DFT results

crystal  case  method  remark  bond length d(W-H) [Å]  d_min(W–W) [Å]  longest W-W bond distance [Å]  W–Si bond length to the adsorbate [Å]
bare W(110) surface  surface W atom (bonded to H and 10 W, and to Si of the adsorbate; level with the adsorbate-free surface's top heavy atom; one of 2 alike) beside reacted SiH3(NiPr2) (split into C6H16NSi (on W) and H (on W)), coverage 0.88 per nm²  r²SCAN+rVV10  other products may be lower  1.82  2.71  3.18  2.55